DFT results

r2SCAN meta-GGA gives Sr3B2N4 (Pm-3m) a shear modulus of 38 GPa and a Young's modulus of 97 GPa.
r2SCAN meta-GGA predicts that Sr2ScF7 (P21/c) has a shear modulus of 38 GPa and a Young's modulus of 98 GPa.
r2SCAN meta-GGA gives MnPd3Zn12 (P4/mmm) a shear modulus of 37 GPa and a Young's modulus of 100 GPa.
r2SCAN+rVV10 predicts that LaCd3As3 (Ama2) has a shear modulus of 29 GPa and a Young's modulus of 74 GPa.
r2SCAN meta-GGA predicts that SmHO (P4/nmm) has a shear modulus of 65 GPa and a Young's modulus of 166 GPa.
r2SCAN meta-GGA predicts that ZnGa2GeN4 (I-42m) has a shear modulus of 108 GPa and a Young's modulus of 273 GPa.
r2SCAN meta-GGA gives TmCoSi2 (Cmcm) a shear modulus of 64 GPa and a Young's modulus of 167 GPa.
r2SCAN+rVV10 predicts that K2Cu(CO3)2 (Fdd2) has a shear modulus of 16 GPa and a Young's modulus of 43 GPa.